Simulation summary

r²SCAN predicts that YRu2AlC (No. 63) has an ε2^inter(3 eV) of 14 and an ε2^inter(5 eV) of 7.4.
r²SCAN predicts that Zr4GeAs (P4/mcc) has an ε2^inter(3 eV) of 14 and an ε2^inter(5 eV) of 11.
r²SCAN gives Y2In3Si (No. 25) an ε2^inter(0.5 eV) of 62, an ε2^inter(0.75 eV) of 32, an ε2^inter(1 eV) of 30, an ε2^inter(1.25 eV) of 30, an ε2^inter(1.5 eV) of 31 and an ε2^inter(2 eV) of 25.
r²SCAN predicts that Rh4Zn2SnGe (No. 123) has an ε2^inter(3 eV) of 11 and an ε2^inter(5 eV) of 5.7.
r²SCAN predicts that La2PdCu (No. 38) has an ε2^inter(3 eV) of 11 and an ε2^inter(5 eV) of 6.7.
r²SCAN gives Ca2PtZn2 (No. 12) an ε2^inter(0.5 eV) of 85, an ε2^inter(0.75 eV) of 49, an ε2^inter(1 eV) of 31, an ε2^inter(1.25 eV) of 20, an ε2^inter(1.5 eV) of 16 and an ε2^inter(2 eV) of 12.
r²SCAN gives Y4CoIn3 (No. 123) an ε2^inter(0.5 eV) of 28, an ε2^inter(0.75 eV) of 35, an ε2^inter(1 eV) of 28, an ε2^inter(1.25 eV) of 21, an ε2^inter(1.5 eV) of 22 and an ε2^inter(2 eV) of 18.
r²SCAN predicts that Ca5RhAu4 (No. 123) has an ε2^inter(3 eV) of 5.4 and an ε2^inter(5 eV) of 4.8.
r²SCAN gives Ti5Au2C3 (No. 166) an ε2^inter(0.5 eV) of 46, an ε2^inter(0.75 eV) of 52, an ε2^inter(1 eV) of 60, an ε2^inter(1.25 eV) of 32, an ε2^inter(1.5 eV) of 25 and an ε2^inter(2 eV) of 17.
r2SCAN+rVV10 gives SrPb2Sb2 (No. 166) an ε2^inter(0.5 eV) of 2.3, an ε2^inter(0.75 eV) of 2.2, an ε2^inter(1 eV) of 3.7, an ε2^inter(1.25 eV) of 9.8, an ε2^inter(1.5 eV) of 12 and an ε2^inter(2 eV) of 20.
r²SCAN gives CaAu3Ga2 (P63/mmc) an ε2^inter(0.5 eV) of 82, an ε2^inter(0.75 eV) of 39, an ε2^inter(1 eV) of 26, an ε2^inter(1.25 eV) of 27, an ε2^inter(1.5 eV) of 27 and an ε2^inter(2 eV) of 21.
r²SCAN predicts that MgIn6Sn (P4/mmm) has an ε2^inter(3 eV) of 4.5 and an ε2^inter(5 eV) of 0.91.
r²SCAN gives Ca6Mg5Zn (Cmmm) an ε2^inter(0.5 eV) of 15, an ε2^inter(0.75 eV) of 5.4, an ε2^inter(1 eV) of 4.6, an ε2^inter(1.25 eV) of 11, an ε2^inter(1.5 eV) of 9.3 and an ε2^inter(2 eV) of 10.
r²SCAN predicts that TiNbSnC (P-3m1) has an ε2^inter(3 eV) of 16 and an ε2^inter(5 eV) of 13.
r²SCAN gives RhInBi (F-43m) an ε2^inter(0.5 eV) of 34, an ε2^inter(0.75 eV) of 18, an ε2^inter(1 eV) of 20, an ε2^inter(1.25 eV) of 25, an ε2^inter(1.5 eV) of 23 and an ε2^inter(2 eV) of 24.
r²SCAN gives Zr3PtC (No. 63) an ε2^inter(3 eV) of 9.0 and an ε2^inter(5 eV) of 11.